With rev-vdW-DF2, we obtain for the elementary step CHNH2* → CHNH* + H* on the Al/Cu-terminated θ-CuAl2(101) surface a N-H distance in the transition state (breaking bond) of 1.48 Å, a magnitude of the transition state's imaginary frequency (rigid slab) of 1223 cm-1, a net Bader charge on the adsorbate in the transition state of -1.26 e and a zero-point correction to the forward barrier of -0.22 eV. Calculations on the dissociation of adsorbed Hf(NH3)Cl3 into adsorbed Hf(NH2)Cl3 and H on the Hf/N-terminated HfN(100) surface with rev-vdW-DF2 (remark: the barrier may be too low, as DFT didn't follow the whole path) yield a N-H distance in the transition state (breaking bond) of 1.28 Å, a magnitude of the transition state's imaginary frequency (rigid slab) of 1121 cm-1, a net Bader charge on the adsorbate in the transition state of -0.76 e and a zero-point correction to the forward barrier of -0.15 eV. Calculations on the reaction NH* → H* + N* on Al/Co-terminated CoAl(110) precovered with 14.3 Al per nm² (0.91 nm² cell) with rev-vdW-DF2 yield a N-H distance in the transition state (breaking bond) of 1.56 Å, a magnitude of the transition state's imaginary frequency (rigid slab) of 1451 cm-1, a net Bader charge on the adsorbate in the transition state of -2.47 e and a zero-point correction to the forward barrier of -0.20 eV. With rev-vdW-DF2, we obtain for cleavage of hydrogen from surface-bound CHCHNH, with CHCHN and H both staying adsorbed, on Ni2Al3(10-11) terminated by aluminum a N-H distance in the transition state (breaking bond) of 1.48 Å, a magnitude of the transition state's imaginary frequency (rigid slab) of 1552 cm-1, a net Bader charge on the adsorbate in the transition state of -2.42 e and a zero-point correction to the forward barrier of -0.24 eV.